DFT results

monoclinic Y2Co2GeSiC in Cm, No. 8; r²SCAN; V/N: 15.7 Å³/atom
monoclinic RbGdFeO3 in P21/m, No. 11; r²SCAN+U; V/N: 17.8 Å³/atom